Task: estimate the GGA-PBE result for LiSbSe2 (No. 141) (-0.75% biaxial strain in the (100) plane).
Answer: energy relative to the unstrained cell 0.924 meV/atom and mean in-plane stress, positive in tension -0.826 GPa